DFT results

NbS$_{2}$Br$_{2}$ in C2/m, #12; r²SCAN+rVV10; ΔH$_{f}$: -1.01 eV/atom
BaScO(BO3) in P-6; r2SCAN meta-GGA; ΔH$_{f}$: -3.25 eV/atom
LaRuSi in P4/nmm, #129; r2SCAN meta-GGA; ΔH$_{f}$: -0.84 eV/atom
PI3 in P63cm; r²SCAN+rVV10; ΔH$_{f}$: -0.06 eV/atom [measured: PI3 (hexagonal, P63): formation enthalpy = -10.9 kcal/mol, or -0.118 eV/atom (298 K)]